Relaxed structures from a DFT study of F at the coincidence interface of Ru(0001) with TiN(001)

They can include metastable forms and reference structures, such as a clean host or a free molecule. Learned potentials proposed many of the starting structures, and made any amorphous part.

A slab (FN44Ru96Ti44), relaxed in r2SCAN with the first 38 atoms held:
185
Lattice="-2.7043 9.368 0 -10.8172 0 0 0 0 32.19" pbc="T T F"
N -4.201 0.799 12.841
Ti -6.295 1.341 12.812
Ti -3.885 2.95 12.849
N -5.932 3.42 12.803
Ti -7.97 3.885 12.824
Ti -5.561 5.494 12.841
N -7.658 6.037 12.838
N -5.207 7.596 12.832
Ti -7.274 8.098 12.827
N -9.36 8.602 12.834
Ti -2.168 0.465 12.855
N -8.354 1.766 12.853
N -1.807 2.53 12.89
N -10.05 4.297 12.887
Ti -1.456 4.745 12.945
N -3.506 5.061 12.86
Ti -9.691 6.379 12.852
N -11.797 6.827 12.91
Ti -3.165 7.312 12.892
Ti -11.395 8.887 12.901
N -2.778 9.357 12.914
Ti -10.409 2.086 12.95
Ru -7.976 2.171 14.945
Ru -5.228 7.061 14.946
Ru -3.906 0.036 14.987
Ru -2.406 2.287 15.001
Ru -9.383 4.516 14.982
Ru -3.836 4.66 14.959
Ru -7.951 6.779 14.987
Ru -9.302 9.159 14.955
Ru -5.298 2.245 15.125
Ru -6.622 4.506 15.125
Ru -3.728 9.281 15.093
Ru -10.725 6.883 15.151
Ru -2.468 6.917 15.277
Ru -12.013 9.252 15.31
Ru -10.657 2.24 15.373
Ru -11.979 4.565 15.367
N -2.115 0.434 6.516
N -6.3 1.29 6.502
N -10.48 2.142 6.518
N -3.836 2.989 6.509
N -8.023 3.845 6.506
N -1.38 4.692 6.52
N -5.558 5.545 6.503
N -9.744 6.399 6.513
N -3.099 7.245 6.519
N -7.282 8.102 6.501
N -11.465 8.955 6.518
Ti -0.028 0.012 6.684
Ti -4.201 0.86 6.661
Ti -8.398 1.716 6.673
Ti -1.743 2.567 6.682
Ti -5.929 3.415 6.654
Ti -10.116 4.267 6.68
Ti -3.462 5.119 6.675
Ti -7.658 5.971 6.66
Ti -11.831 6.822 6.683
Ti -5.185 7.671 6.668
Ti -9.378 8.53 6.667
N -4.208 0.861 8.631
Ti -6.301 1.29 8.649
N -8.392 1.713 8.649
N -5.929 3.416 8.622
Ti -5.557 5.542 8.648
N -7.65 5.972 8.63
N -5.189 7.674 8.641
Ti -7.281 8.1 8.647
N -9.373 8.526 8.639
N -0.027 0.012 8.661
Ti -2.118 0.436 8.664
Ti -10.481 2.136 8.674
N -1.746 2.568 8.664
Ti -3.837 2.986 8.655
Ti -8.022 3.848 8.653
N -10.112 4.267 8.662
Ti -1.378 4.697 8.676
N -3.466 5.121 8.652
Ti -9.741 6.398 8.662
N -11.831 6.823 8.659
Ti -3.099 7.254 8.673
Ti -11.465 8.948 8.671
Ti -4.198 0.841 10.709
Ti -8.398 1.725 10.735
Ti -5.926 3.421 10.699
Ti -3.467 5.105 10.739
Ti -7.655 5.995 10.707
Ti -5.185 7.648 10.725
Ti -9.379 8.551 10.721
Ti -0.029 0.018 10.756
N -2.116 0.431 10.781
N -6.299 1.293 10.754
N -10.481 2.142 10.818
Ti -1.742 2.576 10.769
N -3.837 2.981 10.77
N -8.021 3.852 10.761
Ti -10.118 4.257 10.772
N -1.377 4.691 10.819
N -5.56 5.541 10.761
N -9.742 6.402 10.78
Ti -11.83 6.813 10.754
N -3.097 7.245 10.8
N -7.282 8.101 10.755
N -11.467 8.955 10.802
Ru -6.586 7.725 17.116
Ru -7.893 0.667 17.225
Ru -5.227 0.673 17.151
Ru -2.515 0.67 17.174
Ru -6.587 2.997 17.205
Ru -3.875 3.022 17.191
Ru -7.927 5.327 17.175
Ru -5.23 5.383 17.167
Ru -9.264 7.672 17.16
Ru -3.892 7.698 17.212
Ru -9.245 3.028 17.276
Ru -10.596 5.372 17.3
Ru -2.55 5.353 17.303
Ru -11.976 7.71 17.34
Ru -10.643 0.678 17.354
Ru -1.201 3.007 17.352
Ru -5.226 2.229 19.334
Ru -6.571 4.577 19.335
Ru -3.902 4.571 19.339
Ru -7.919 6.916 19.321
Ru -5.244 6.919 19.321
Ru -9.267 9.248 19.329
Ru -6.584 9.255 19.317
Ru -10.623 2.248 19.401
Ru -7.921 2.226 19.357
Ru -2.554 2.219 19.355
Ru -11.984 4.589 19.392
Ru -9.27 4.576 19.371
Ru -10.618 6.923 19.379
Ru -2.539 6.922 19.381
Ru -11.971 9.27 19.396
Ru -3.898 9.251 19.364
Ru -10.64 0.668 21.508
Ru -7.922 0.673 21.51
Ru -5.223 0.672 21.474
Ru -2.527 0.671 21.501
Ru -9.277 3.015 21.526
Ru -6.572 3.017 21.483
Ru -3.878 3.017 21.505
Ru -1.18 3.012 21.501
Ru -10.633 5.355 21.519
Ru -7.921 5.359 21.485
Ru -5.231 5.36 21.5
Ru -2.529 5.354 21.506
Ru -11.985 7.696 21.519
Ru -9.271 7.698 21.489
Ru -6.579 7.7 21.483
Ru -3.883 7.702 21.504
Ru -7.92 2.236 23.64
Ru -5.23 2.231 23.642
Ru -2.526 2.23 23.646
Ru -9.277 4.58 23.646
Ru -3.88 4.567 23.633
Ru -10.63 6.917 23.644
Ru -7.928 6.916 23.637
Ru -5.237 6.918 23.63
Ru -2.521 6.921 23.641
Ru -11.985 9.261 23.648
Ru -9.28 9.259 23.632
Ru -6.582 9.254 23.636
Ru -10.638 2.231 23.652
Ru -11.986 4.572 23.666
Ru -6.58 4.575 23.66
Ru -3.877 9.261 23.659
Ru -10.625 0.681 25.687
Ru -7.924 0.674 25.686
Ru -5.224 0.668 25.683
Ru -2.537 0.683 25.687
Ru -9.285 3.006 25.688
Ru -6.579 3.008 25.687
Ru -3.881 2.971 25.682
Ru -1.16 2.998 25.686
Ru -10.617 5.358 25.691
Ru -7.942 5.359 25.687
Ru -5.213 5.363 25.694
Ru -2.54 5.365 25.683
Ru -11.958 7.706 25.679
Ru -9.28 7.696 25.686
Ru -6.607 7.709 25.678
Ru -3.873 7.68 25.685
F -3.894 6.138 27.333

A slab (FN44Ru96Ti44), relaxed in r2SCAN with the first 38 atoms held:
185
Lattice="-2.7043 9.368 0 -10.8172 0 0 0 0 32.19" pbc="T T F"
N -4.201 0.799 12.841
Ti -6.295 1.341 12.812
Ti -3.885 2.95 12.849
N -5.932 3.42 12.803
Ti -7.97 3.885 12.824
Ti -5.561 5.494 12.841
N -7.658 6.037 12.838
N -5.207 7.596 12.832
Ti -7.274 8.098 12.827
N -9.36 8.602 12.834
Ti -2.168 0.465 12.855
N -8.354 1.766 12.853
N -1.807 2.53 12.89
N -10.05 4.297 12.887
Ti -1.456 4.745 12.945
N -3.506 5.061 12.86
Ti -9.691 6.379 12.852
N -11.797 6.827 12.91
Ti -3.165 7.312 12.892
Ti -11.395 8.887 12.901
N -2.778 9.357 12.914
Ti -10.409 2.086 12.95
Ru -7.976 2.171 14.945
Ru -5.228 7.061 14.946
Ru -3.906 0.036 14.987
Ru -2.406 2.287 15.001
Ru -9.383 4.516 14.982
Ru -3.836 4.66 14.959
Ru -7.951 6.779 14.987
Ru -9.302 9.159 14.955
Ru -5.298 2.245 15.125
Ru -6.622 4.506 15.125
Ru -3.728 9.281 15.093
Ru -10.725 6.883 15.151
Ru -2.468 6.917 15.277
Ru -12.013 9.252 15.31
Ru -10.657 2.24 15.373
Ru -11.979 4.565 15.367
N -2.115 0.434 6.516
N -6.3 1.29 6.502
N -10.48 2.142 6.518
N -3.836 2.989 6.51
N -8.022 3.844 6.506
N -1.379 4.692 6.52
N -5.559 5.545 6.503
N -9.744 6.399 6.513
N -3.099 7.245 6.52
N -7.282 8.102 6.501
N -11.465 8.955 6.518
Ti -0.028 0.012 6.684
Ti -4.201 0.86 6.661
Ti -8.397 1.716 6.674
Ti -1.743 2.567 6.682
Ti -5.929 3.415 6.654
Ti -10.116 4.267 6.681
Ti -3.462 5.119 6.676
Ti -7.658 5.971 6.661
Ti -11.831 6.822 6.683
Ti -5.184 7.671 6.668
Ti -9.378 8.53 6.667
N -4.208 0.861 8.631
Ti -6.301 1.29 8.649
N -8.392 1.712 8.649
N -5.929 3.416 8.622
Ti -5.557 5.542 8.648
N -7.65 5.972 8.631
N -5.189 7.675 8.642
Ti -7.281 8.1 8.647
N -9.373 8.526 8.639
N -0.027 0.012 8.661
Ti -2.118 0.436 8.665
Ti -10.481 2.136 8.674
N -1.746 2.568 8.664
Ti -3.837 2.987 8.655
Ti -8.022 3.848 8.653
N -10.112 4.267 8.662
Ti -1.378 4.697 8.676
N -3.466 5.121 8.652
Ti -9.741 6.398 8.662
N -11.831 6.822 8.659
Ti -3.099 7.254 8.673
Ti -11.465 8.948 8.672
Ti -4.198 0.841 10.709
Ti -8.397 1.725 10.735
Ti -5.926 3.421 10.7
Ti -3.467 5.105 10.739
Ti -7.655 5.995 10.707
Ti -5.185 7.648 10.725
Ti -9.379 8.551 10.721
Ti -0.029 0.018 10.756
N -2.116 0.431 10.781
N -6.299 1.293 10.754
N -10.481 2.142 10.818
Ti -1.742 2.575 10.769
N -3.837 2.98 10.771
N -8.021 3.852 10.761
Ti -10.118 4.257 10.772
N -1.377 4.691 10.819
N -5.56 5.54 10.761
N -9.743 6.402 10.78
Ti -11.83 6.813 10.754
N -3.097 7.245 10.8
N -7.282 8.102 10.755
N -11.467 8.955 10.802
Ru -6.585 7.727 17.114
Ru -7.892 0.668 17.224
Ru -5.226 0.674 17.151
Ru -2.515 0.671 17.172
Ru -6.587 2.997 17.207
Ru -3.876 3.025 17.189
Ru -7.926 5.329 17.177
Ru -5.23 5.386 17.168
Ru -9.263 7.673 17.16
Ru -3.892 7.699 17.212
Ru -9.246 3.03 17.276
Ru -10.596 5.376 17.298
Ru -2.55 5.354 17.305
Ru -11.975 7.712 17.34
Ru -10.642 0.679 17.356
Ru -1.2 3.009 17.353
Ru -5.225 2.233 19.334
Ru -6.571 4.579 19.334
Ru -3.902 4.572 19.341
Ru -7.919 6.919 19.323
Ru -5.245 6.923 19.325
Ru -9.267 9.251 19.332
Ru -6.583 9.259 19.318
Ru -7.92 2.229 19.356
Ru -2.554 2.224 19.355
Ru -10.623 2.252 19.395
Ru -11.986 4.592 19.391
Ru -9.269 4.579 19.37
Ru -10.617 6.924 19.378
Ru -2.538 6.925 19.382
Ru -11.972 9.272 19.398
Ru -3.899 9.254 19.363
Ru -10.641 0.673 21.512
Ru -7.922 0.675 21.508
Ru -5.224 0.675 21.476
Ru -2.528 0.677 21.5
Ru -9.276 3.018 21.526
Ru -6.577 3.018 21.488
Ru -3.876 3.02 21.507
Ru -1.181 3.016 21.504
Ru -10.631 5.359 21.517
Ru -7.926 5.361 21.491
Ru -5.23 5.365 21.496
Ru -2.53 5.357 21.503
Ru -11.986 7.702 21.52
Ru -9.272 7.702 21.49
Ru -6.58 7.704 21.48
Ru -3.883 7.707 21.501
Ru -10.637 2.238 23.62
Ru -7.924 2.242 23.649
Ru -5.23 2.235 23.642
Ru -6.578 4.58 23.644
Ru -3.883 4.58 23.639
Ru -10.631 6.926 23.646
Ru -7.93 6.919 23.636
Ru -5.232 6.922 23.638
Ru -2.53 6.916 23.647
Ru -9.278 9.261 23.637
Ru -6.585 9.26 23.637
Ru -2.529 2.244 23.654
Ru -11.997 4.576 23.659
Ru -9.272 4.579 23.652
Ru -11.992 9.26 23.654
Ru -3.875 9.258 23.654
Ru -10.638 0.682 25.695
Ru -7.892 0.652 25.674
Ru -5.222 0.679 25.685
Ru -2.563 0.659 25.677
Ru -9.291 3.013 25.699
Ru -6.567 3.018 25.686
Ru -3.895 3.017 25.687
Ru -1.162 3.009 25.694
Ru -10.64 5.407 25.678
Ru -7.922 5.356 25.687
Ru -5.23 5.365 25.691
Ru -2.53 5.363 25.686
Ru -11.991 7.689 25.685
Ru -9.275 7.698 25.685
Ru -6.585 7.695 25.683
Ru -3.877 7.691 25.685
F -10.619 2.217 27.323
